crystal & system & theory & result \\
\hline
Ru (0001), bare & reaction Ru(tmm)(CO)3 → C7H5O3Ru* + H* (by C-H scission; Ru(tmm)(CO)3 = tricarbonyl(trimethylenemethane)ruthenium) at a full inhibitor layer of pentanenitrile (bound by BuCN → C5H8N* + ½ H2; 2.5 per nm²), less one molecule per cell,, 1.57 nm² periodic slab model & r²SCAN+rVV10 & C–H distance between the reacting atoms in the transition state 1.67 angstrom; H–Ru distance between the reacting atoms in the transition state 1.62 angstrom; C–Ru distance between the reacting atoms in the transition state 2.12 angstrom \\
W (110), bare & reaction HfCp(NMe2)3 → C11H22HfN3* + H* (by C-H scission; HfCp(NMe2)3 = (cyclopentadienyl)tris(dimethylamido)hafnium) at a full inhibitor layer of pyrrole (bound by pyrrole → C4H4N* + ½ H2; 4.7 per nm²), less one molecule per cell,, 1.48 nm² periodic slab model & r²SCAN+rVV10 & C–H distance between the reacting atoms in the transition state 1.83 angstrom; H–W distance between the reacting atoms in the transition state 2.12 angstrom; C–W distance between the reacting atoms in the transition state 3.01 angstrom \\